According to PBEsol ΔSCF on r2SCAN+rVV10 geometries, a surface O atom (bonded to H and La, and to Hf of the adsorbate; donating an H bond to O; 0.2 Å above the adsorbate-free surface's top heavy atom) beside the adsorbed product of the step O-Hf(C5H5)(NMe2)2* + H2O → O-Hf(C5H5)(NMe2)(OH)* + HNMe2 (earlier: HfCp(NMe2)3 binds at O-H and loses NMe2 as HNMe2) on hexagonal La₂O₃(0001) hydroxylated to 10.0 OH groups/nm² (θ = 0.83 nm⁻²) (remark: its lab check passed, but had no case like this; one of several forms of this termination; the surface is metastable, as it has a lower form; the substrate's O line converged slowly; the product may have lower forms; a little less sure, as it converged slowly) has an O 1s core-level shift with respect to the substrate line of 2.13 eV.
At the r2SCAN ΔSCF on r2SCAN+rVV10 geometries level, an O atom (in C4H13MoN2O; bonded to H and Mo; accepting 2 H bonds from O) of the adsorbed product of the step O-Mo(NMe2)3* + H2O → O-Mo(NMe2)2(OH)* + HNMe2 (earlier: Mo(NMe2)4 binds at O-H and loses NMe2 as HNMe2) on α-cristobalite SiO₂ (101) with silanol number α_OH = 4.9 nm⁻² (single silanols) (θ = 0.61 nm⁻²) (remark: not checked against measurements; not fully relaxed in its magnetic state; the product may have lower forms) shows an O 1s binding energy shift relative to O bonded to 2 H in gas-phase H₂O of -2.36 eV, an O 1s initial-state shift vs. O bound to 2 H in H₂O(g) of 0.57 eV and a core-hole screening part of the O 1s CLS relative to O coordinated to 2 H in an isolated H₂O molecule of -2.93 eV.
At the HSE06 ΔSCF on r2SCAN geometries level, an O atom (neighbours Ga at 1.96 Å (which has 5 O), Zn at 2.08 Å (5 O), In at 2.15 Å (6 O), In at 2.18 Å (5 O)) in amorphous In-Ga-Zn oxide (In:Ga:Zn = 1:1:2) (defect-free, quenched sample 7) (remark: not checked against measurements; a learned potential made the glass) shows an O 1s XPS binding energy shift vs. the mean over O atoms in the defect-free film of -0.35 eV.
According to LAK ΔSCF on r2SCAN geometries, an O atom (of a hydroxyl; neighbours In at 2.15 Å (which has 5 O), In at 2.38 Å (4 O); H at 0.968 Å; 0.97 Å from the defect) at interstitial H (charge -1; as a hydroxyl; nearest metals In at 2.8 Å, In at 2.8 Å, In at 3.0 Å, In at 3.0 Å and In at 3.2 Å) in amorphous In-Ga-O with In:Ga = 2:1 (remark: a learned potential made the glass; metals trap two of the electrons, and in HSE06 such forms are almost never as stable as charge +1; includes a lasting rearrangement of the glass; without the cell's charged background, about 0.2 eV higher per unit of positive charge) has an O 1s XPS binding energy shift vs. the mean over O atoms in the defect-free film of 0.65 eV.
At the PBEsol ΔSCF on r2SCAN geometries level, a Li atom occupying a Be lattice site (LiBe) in wurtzite BeO (P6₃mc) (charge -1, atom: O with 3 Be at 1.58 Å and 1 Li at 1.81 Å, 1.8 Å from the defect) (remark: such values missed their lab check) shows an O 1s core-level shift (CLS) referenced to the ideal bulk crystal of -1.46 eV.
At the r2SCAN ΔSCF on r2SCAN+rVV10 geometries level, an O atom (in a molecule with no bond to the surface; bonded to H and C; donating an H bond to N) of intact adsorbed iPrOH on amorphous Si₃N₄ slab terminated by NH₂ (4.3 nm⁻²) and NH (4.3 nm⁻²) (θ = 0.86 nm⁻²) (remark: not checked against measurements; one small patch, and a learned potential made the glass; the surface is metastable, as it has a lower form) shows an oxygen 1s core-level binding-energy shift relative to O bonded to H and C in gaseous iPrOH of -2.29 eV, an initial-state part of the O 1s shift (relative to O bonded to H and C in gaseous iPrOH) of -0.63 eV and a final-state (screening) part of the O 1s shift (relative to O bonded to H and C in gaseous iPrOH) of -1.66 eV.
According to HSE06 ΔSCF, an O atom (bonded to 4 Hf at 2.06 to 2.56 Å; 1.1 Å from the defect's centre; 1.9 Å into the amorphous HfO2 from the SiO2/HfO2 interface nearest the channel's upper face) at an O vacancy (charge +2; 1.6 Å into the amorphous HfO2 from the SiO2/HfO2 interface nearest the channel's upper face) in a stack of Si(001)/SiO₂/HfO₂ stack (remark: atoms' shifts narrowly missed their lab check; one small model of the interface; includes a wider rearrangement of the stack; atoms move off their sites; the defect has rebonded away from its first site; a final state kept from drawing electrons into an empty level) has an O 1s core-level shift relative to the same atom in the defect-free structure of 0.77 eV.
According to r2SCAN ΔSCF on HSE06 geometries, an O atom (bonded to 2 Si at 1.63 Å with an angle of 169°; 4.6 Å from the defect's centre; 0.2 Å into the Si from the Si/SiO2 interface at the channel's lower face) at an O vacancy (charge 0; 2.3 Å into the amorphous SiO2 from the SiO2/Hf0.5Zr0.5O2 interface nearest the channel's lower face) in a stack of Si(001)/SiO₂/Hf₀.₅Zr₀.₅O₂ stack (remark: atoms' shifts narrowly missed their lab check; one small model of the interface; includes a wider rearrangement of the stack) has an O 1s core-level shift relative to the same atom in the defect-free structure of 0.02 eV.
At the HSE06 ΔSCF level, an O atom (bonded to 1 H at 0.96 Å and 2 Hf at 2.13 to 2.18 Å; bonded to the added H; 2.3 Å into the amorphous HfO2 from the interface) at an O vacancy with added H (charge +1; 1.7 Å into the amorphous HfO2 from the interface) in a stack of HfO₂/Si(001) (remark: atoms' shifts narrowly missed their lab check; one small model of the interface; atoms move off their sites; the passivant doesn't stay bonded at the defect) shows an O 1s core-level shift relative to the same atom in the defect-free structure of 2.46 eV.
At the HSE06 ΔSCF on r2SCAN geometries level, the Sc-Y pair (ScHf–YHf) in ordered Hf₀.₅Zr₀.₅O₂ (Pc) (polar orthorhombic phase, Hf and Zr in alternate (001) planes, charge 0, atom: O with 2 Zr at 2.07 to 2.20 Å, 1 Sc at 2.09 Å and 1 Y at 2.30 Å, 2.1 Å from the defect) (remark: such values missed their lab check) shows an O 1s core-level shift relative to the same site in the perfect crystal of -0.48 eV and an O 1s core-level binding energy shift relative to the average over O sites in the perfect crystal of -0.23 eV.
At the PBEsol ΔSCF on HSE06 geometries level, an O atom (bonded to 1 H at 0.96 Å, 1 Zn at 2.01 Å and 2 In at 2.21 to 2.46 Å; bonded to the added H; 2.0 Å into the amorphous InGaZnO4 from the interface) at an O vacancy with added H (charge +3; 1.6 Å into the amorphous InGaZnO4 from the interface) in a stack of all-amorphous Al₂O₃-on-InGaZnO₄ stack (remark: atoms' shifts narrowly missed their lab check; one small model of the interface; includes a wider rearrangement of the stack; an unsure alignment; atoms move off their sites; the passivant doesn't stay bonded at the defect) shows an O 1s BE shift (reference: mean peak position inside the amorphous InGaZnO₄, defect absent) of 2.58 eV, an initial-state term of the O 1s XPS chemical shift, measured from the mean peak position within the amorphous InGaZnO₄ layer of the model without the defect of 1.85 eV and an O 1s binding energy shift arising from final-state effects, relative to the average line inside the amorphous InGaZnO₄ in the absence of the defect of 0.73 eV.
According to r2SCAN ΔSCF, an O atom (neighbours Zn at 1.97 Å (which has 4 O), Zn at 1.99 Å (4 O), Zn at 2.09 Å (4 O), In at 2.16 Å (5 O)) in amorphous In-Zn-O with In:Zn = 1:2 (pristine structure from quench run 4) (remark: not checked against measurements; a learned potential made the glass) has an O 1s XPS binding energy shift vs. the mean over O atoms in the defect-free film of 0.16 eV.
According to r2SCAN ΔSCF on r2SCAN+rVV10 geometries, an O atom (in C4CrO4; bonded to C, and to Ir of the surface) of reacted Cr(CO)6 (split into C4CrO4 (on Ir), CO2 (with O from the slab, with no bond to the surface) and CO (on Ir)) on Ir(111), with a quarter layer of O in fcc hollows (2×2) (coverage 0.98 per nm²) (remark: not checked against measurements; other products may be lower) has a BE(O 1s) + Φ(adsorbate-free surface) − BE(O 1s, O bonded to C in Cr(CO)₆ gas) of -2.79 eV, an O 1s BE shift, initial-state part (adsorbate-free surface WF added, reference: O bonded to C in gas-phase Cr(CO)₆) of 0.10 eV and an O 1s BE shift due to final-state effects, referenced to O bound to C in Cr(CO)₆ vapor (WF of the adsorbate-free surface added to the BE) of -2.89 eV.
According to r2SCAN ΔSCF, a hydroxyl's O at interstitial H (charge +1) in amorphous InGaZnO_x (In/Ga/Zn molar ratio 3/2/1) (remark: a learned potential made the glass; without the cell's charged background, about 0.2 eV higher per unit of positive charge; some sites include a lasting rearrangement of the glass) has an O 1s core-level shift (CLS) averaged over 32 sites and referenced to the mean O binding energy in the defect-free film of 1.41 eV, an O 1s chemical shift with respect to the average O 1s binding energy in the defect-free film, lowest of 32 sites of 0.76 eV, an O 1s core-level binding energy shift relative to the O average in the defect-free film (maximum over 32 sites) of 2.18 eV, an O 1s core-level shift (CLS) from the mean O 1s binding energy of the defect-free film, averaged over the 3 sites with 1 Ga and 1 Zn nearest neighbours of 1.66 eV, a ΔE_B(O 1s) relative to the O average in the defect-free film (mean of the 4 sites coordinated to 2 In) of 1.09 eV and an O 1s core-level shift (CLS) from the mean O 1s binding energy of the defect-free film, averaged over the 8 sites with 2 In and 1 Ga nearest neighbours of 1.67 eV.
At the LAK ΔSCF on r2SCAN geometries level, an O atom (of a hydroxyl; neighbours Ga at 1.88 Å (which has 4 O), In at 2.14 Å (4 O); H at 0.967 Å; 0.97 Å from the defect) at two interstitial H from a split H2 (charge 0; as one H on metal and a hydroxyl; the metals nearest to either H are Zn at 1.9 Å, In at 1.9 Å, Ga at 2.4 Å, In at 2.5 Å and Zn at 3.2 Å) in low-density amorphous InGaZnO₄ (4.75 g/cm³) (remark: a learned potential made the glass) shows an O 1s XPS binding energy shift vs. the mean over O atoms in the defect-free film of 2.90 eV.
According to HSE06 ΔSCF, an O atom (bonded to 1 Si at 1.67 Å and 2 Hf at 2.12 to 2.31 Å; 5.3 Å from the defect's centre; 0.5 Å into the monoclinic HfO2 from the interface) at an O vacancy (charge 0; 1.9 Å into the amorphous SiO2 from the interface) in a stack of monoclinic HfO2(001) on amorphous SiO2 (remark: atoms' shifts narrowly missed their lab check; one small model of the interface) has an O 1s core-level shift relative to the same atom in the defect-free structure of -0.05 eV.
At the LAK ΔSCF on r2SCAN geometries level, an O atom (of a hydroxyl; neighbours In at 2.14 Å (which has 5 O), In at 2.15 Å (6 O); H at 1.000 Å; 1.0 Å from the defect) at interstitial H (charge -1; as a hydroxyl; nearest metals In at 2.6 Å, In at 2.7 Å, In at 2.7 Å, In at 3.0 Å and In at 3.1 Å) in amorphous In-Zn-O with In:Zn = 5:1 (remark: a learned potential made the glass; it may ionize in a larger cell; metals trap two of the electrons, and in HSE06 such forms are almost never as stable as charge +1; includes a lasting rearrangement of the glass; without the cell's charged background, about 0.2 eV higher per unit of positive charge) shows an O 1s XPS binding energy shift vs. the mean over O atoms in the defect-free film of 0.36 eV.
According to r2SCAN ΔSCF on HSE06 geometries, an O atom (bonded to 1 H at 1.01 Å, 1 Al at 1.84 Å and 1 Hf at 2.09 Å; bonded to the added H; 0.4 Å into the amorphous HfO2 from the interface) at interstitial H (charge +1; 0.6 Å into the amorphous HfO2 from the interface) in a stack of all-amorphous HfO₂-on-Al₂O₃ stack (remark: atoms' shifts narrowly missed their lab check; one small model of the interface; includes a wider rearrangement of the stack) has an O 1s core-level shift relative to the same atom in the defect-free structure of 1.92 eV.
According to HSE06 ΔSCF, an O atom (bonded to 1 Si at 1.70 Å, 1 Al at 1.88 Å and 1 In at 2.36 Å; bonded to the added Si; 0.4 Å into the amorphous Al2O3 from the interface) at a Ga dangling bond (backed by two As and one O) with Si in place of the Ga (charge 0; 0.2 Å into the In0.5Ga0.5As from the interface) in a stack of Al₂O₃ on the cation-terminated (001) face of In₀.₅Ga₀.₅As (remark: atoms' shifts narrowly missed their lab check; one small model of the interface; the alloy is an ordered stand-in) has an O 1s core-level shift relative to the same atom in the defect-free structure of 0.54 eV.
According to PBEsol ΔSCF on HSE06 geometries, an O atom (bonded to 1 Al at 1.76 Å and 2 Zr at 2.04 to 2.24 Å; 2.0 Å from the defect's centre; 0.6 Å into the amorphous Al2O3 from the interface) at an O vacancy (charge +2; 2.0 Å into the amorphous Al2O3 from the interface) in a stack of all-amorphous ZrO₂-on-Al₂O₃ stack (remark: atoms' shifts narrowly missed their lab check; one small model of the interface; includes a wider rearrangement of the stack; includes this model's interface dipole) has an O 1s BE shift (reference: mean peak position inside the amorphous ZrO₂, defect absent) of 0.47 eV, an initial-state term of the O 1s XPS chemical shift, measured from the mean peak position within the amorphous ZrO₂ layer of the model without the defect of 0.00 eV and an O 1s binding energy shift arising from final-state effects, relative to the average line inside the amorphous ZrO₂ in the absence of the defect of 0.47 eV.
According to HSE06 ΔSCF on r2SCAN geometries, an O atom (neighbours Ga at 1.79 Å (which has 4 O), Ga at 1.91 Å (5 O), Ga at 2.01 Å (4 O); 2.52 Å from the defect) at interstitial H (charge -1; as H on metal; nearest metals Ga at 1.6 Å, Ga at 2.3 Å, Ga at 2.6 Å, Ga at 3.0 Å and Ga at 3.2 Å) in amorphous Ga-Zn oxide (Ga:Zn = 5:1) (remark: not checked against measurements; a learned potential made the glass; usually not the lowest form at this charge; without the cell's charged background, about 0.2 eV higher per unit of positive charge) has an O 1s XPS binding energy shift vs. the mean over O atoms in the defect-free film of -0.46 eV.
At the r2SCAN ΔSCF level, an O atom (neighbours Ga at 1.83 Å (which has 4 O), Ga at 1.85 Å (4 O), Zn at 1.97 Å (4 O)) in amorphous Ga-Zn-O with Ga:Zn = 2:1 (pristine structure from quench run 5) (remark: not checked against measurements; a learned potential made the glass) shows an O 1s XPS binding energy shift vs. the mean over O atoms in the defect-free film of 0.07 eV.
At the HSE06 ΔSCF on r2SCAN+rVV10 geometries level, an O atom (bonded to C, and to Ti of the surface) of intact adsorbed butanal on hydroxylated anatase TiO₂(001) at a terminal OH coverage of 4.7 nm⁻² (θ = 0.78 nm⁻²) (remark: not checked against measurements; the real surface's full reconstruction is left out; at best metastable, as a reacted form is lower; a bond of the surface opens) shows a core-level O 1s binding-energy shift (relative to O bonded to C in gaseous butanal) of -1.17 eV.
At the r2SCAN ΔSCF level, an O atom (neighbours In at 2.08 Å (which has 5 O), In at 2.21 Å (5 O), Zn at 2.22 Å (6 O), In at 2.40 Å (5 O)) in amorphous InGaZnO_x (In/Ga/Zn molar ratio 5/1/6) (pristine structure from quench run 7) (remark: not checked against measurements; a learned potential made the glass) shows an O 1s XPS binding energy shift vs. the mean over O atoms in the defect-free film of -0.18 eV.
According to r2SCAN ΔSCF, an O atom (neighbours Zn at 1.86 Å (which has 3 O), Zn at 1.93 Å (4 O), Zn at 1.94 Å (4 O); 3.38 Å from the defect) at an O vacancy with one H 3.9 Å away (charge -1; as H on metal; the missing O was bonded to 2 In and 1 Zn; the metals nearest to the vacant site are Ga at 1.1 Å, Zn at 1.8 Å, Zn at 2.0 Å, In at 3.3 Å and Zn at 3.4 Å) in amorphous InGaZnO_x (In/Ga/Zn molar ratio 3/1/1) (remark: not checked against measurements; a learned potential made the glass; it may ionize in a larger cell; metals trap two of the electrons, and in HSE06 such forms are almost never as stable as charge +1; without the cell's charged background, about 0.2 eV higher per unit of positive charge) has an O 1s XPS binding energy shift vs. the mean over O atoms in the defect-free film of -0.53 eV.
According to r2SCAN ΔSCF on r2SCAN+rVV10 geometries, an O atom (bonded to C) of intact adsorbed CO on hydroxylated m-ZrO₂(1̄11) at a bridging OH coverage of 4.5 nm⁻² (θ = 0.75 nm⁻²) (remark: not checked against measurements; less sure, as electrons probably drifted into a level that the hole pulls down) has an O 1s core-level shift (CLS) from the line of O bound to C in gas-phase CO of -2.40 eV and a final-state term of ΔBE(O 1s) vs. gas-phase CO (reference O bonded to C) of -2.85 eV.
At the r2SCAN ΔSCF level, an O atom (of a hydroxyl; neighbours Zn at 1.99 Å (which has 4 O), Zn at 2.01 Å (4 O), Zn at 2.04 Å (4 O); H at 1.028 Å; 1.03 Å from the defect) at interstitial H (charge -1; as a hydroxyl; nearest metals Zn at 2.2 Å, Zn at 2.3 Å, Zn at 2.4 Å, Zn at 2.5 Å and Zn at 2.8 Å) in amorphous Ga-Zn-O with Ga:Zn = 1:1 (remark: a learned potential made the glass; metals trap two of the electrons; includes a lasting rearrangement of the glass; without the cell's charged background, about 0.2 eV higher per unit of positive charge) shows an O 1s XPS binding energy shift vs. the mean over O atoms in the defect-free film of 1.24 eV.
According to r2SCAN ΔSCF, an O atom (neighbours Ga at 1.91 Å (which has 4 O), Ga at 1.95 Å (4 O), Ga at 2.05 Å (5 O), Ga at 2.23 Å (5 O); 2.84 Å from the defect) at an O vacancy with one H 2.1 Å away (charge -1; as H on metal; the missing O was bonded to 3 Ga; the metals nearest to the vacant site are Ga at 1.7 Å, In at 1.7 Å, Ga at 2.7 Å, Ga at 3.3 Å and Ga at 3.4 Å) in amorphous In-Ga oxide (In:Ga = 1:1) (remark: not checked against measurements; a learned potential made the glass; metals trap two of the electrons, and in HSE06 such forms are almost never as stable as charge +1; includes a lasting rearrangement of the glass; without the cell's charged background, about 0.2 eV higher per unit of positive charge) has an O 1s XPS binding energy shift vs. the mean over O atoms in the defect-free film of 1.25 eV.
At the r2SCAN ΔSCF on HSE06+D3(BJ) geometries level, an O atom (bonded to 1 O at 1.46 Å and 2 Hf at 2.25 to 2.26 Å; 0.0 Å from the defect's centre; 1.5 Å into the amorphous HfO2 from the interface) at an O dangling bond (backed by three Hf) (charge +1; 1.5 Å into the amorphous HfO2 from the interface) in a stack of a-HfO₂ on monolayer WS₂ (remark: atoms' shifts narrowly missed their lab check; one small model of the interface; the defect has rebonded away from its first site) shows an O 1s core-level shift relative to the same atom in the defect-free structure of 1.21 eV.
According to r2SCAN ΔSCF on HSE06 geometries, an O atom (bonded to 3 Si at 1.76 to 1.87 Å; 2.6 Å from the defect's centre; 1.6 Å into the Si0.5Ge0.5 from the interface) at interstitial H (charge +1; 0.4 Å into the amorphous SiO2 from the interface) in a stack of film of SiO₂ on (001) Si₀.₅Ge₀.₅ fully strained to Si (remark: atoms' shifts narrowly missed their lab check; one small model of the interface; the alloy is an ordered stand-in; includes a wider rearrangement of the stack; a final state kept from drawing electrons into an empty level; includes this model's interface dipole) has an O 1s BE shift (reference: mean peak position inside the amorphous SiO₂, defect absent) of 0.45 eV.
According to RPBE ΔSCF on r2SCAN+rVV10 geometries, an O atom (bonded to 3 W of the surface) of reacted SOCl2 (split into S (on W), O (on W) and 2 × Cl (on W)) on bare W(110) (coverage 0.88 per nm²) (remark: not checked against measurements; other products may be lower) has a BE(O 1s) + Φ(adsorbate-free surface) − BE(O 1s, O bonded to S in SOCl₂ gas) of -3.74 eV.
According to PBEsol ΔSCF on r2SCAN geometries, Ga on In's site next to Hf on In's site in bixbyite In2O3 (Ia-3) (charge +1, on the In site with 6 O at 2.18 Å and the In site with 6 O at 2.13 to 2.23 Å, atom: O with 1 Hf at 2.06 Å, 1 Ga at 2.13 Å and 2 In at 2.28 to 2.29 Å, 2.1 Å from the defect) (remark: such values missed their lab check) has an O 1s core-level shift (CLS) referenced to the ideal bulk crystal of 0.39 eV.